compound	symmetry	case	theory	remark	result
MnP-type PtGe	Pnma	(001) surface, 15.2 Å film	optB86b-vdW	doubtful: it includes the strain energy of another functional's geometry	specific surface energy 1.4 J m⁻²
SnGeSeTe(010) surface	Cm	10.4 Å thick film	DFT-PBE	-	valence band maximum below the vacuum level 4.5 eV
K3SbSe4	R3c	-	PET-OMat-S (machine-learned potential)	-	E_form -0.9 eV per atom
1T-HfSe2	-	freestanding sheet, 3-layer stack	DFT-HSE06	-	valence band maximum below the vacuum level 5.9 eV
ZrSi5N8	I-4	neutral N vacancy (next to 2 Si), 28 atoms per supercell, pure elements as reference	DFT (LDA)	-	E_form 3.2 eV
litharge (PbO)	-	freestanding sheet, 4-layer stack	rev-vdW-DF2	-	energy of cleavage 0.3 J m⁻²
FePtNi	P3m1	-	EAM (force field)	-	Hill shear modulus 47.60 GPa; Young's modulus (Voigt–Reuss–Hill average) 130.6 GPa; elastic tensor component C11 272.6 GPa; elastic tensor component C12 147.2 GPa; elastic tensor component C13 109.1 GPa; elastic tensor component C33 261.3 GPa
ordered Ge0.5Si0.5O2	Pc	-	SCAN	doubtful: it includes the strain energy of another functional's geometry	E_form -2.4 eV per atom
InGaSSe	P3m1	-	PBE+D3(BJ)	-	lattice parameter a 3.816 angstrom; c lattice constant 32.22 angstrom
Mo2CoS4(100) surface	C2/m	11.0 Å thick film	DFT-PBEsol	-	calculated band gap 0.0 eV
Li2Mg(100) surface	Cmcm	7.3 Å thick film	DFT-PBEsol	-	DOS within ~0.2 eV of E_F 0.666 states/eV per atom
CdHgMgZnSe4	Aem2	-	DFT-r2SCAN	-	hole effective mass (harmonic mean over directions) 0.268 mₑ
CoNiGeSi(100) surface	P2_1	4.6 Å thick film	DFT-PBE	-	workfunction 4.6 eV
CdHgSeTe	R3m	-	DFT-PBE	-	lattice parameter a 4.549 angstrom; c lattice constant 22.27 angstrom
CuSnO2	P4mm	freestanding sheet, 1 layer thick	DFT-PBE	doubtful: it includes the strain energy of another functional's geometry	E_form -0.7 eV per atom
Ti6TaNbSi8	Cmmm	-	PET-OMAD-S (machine-learned potential)	-	E_form -0.6 eV per atom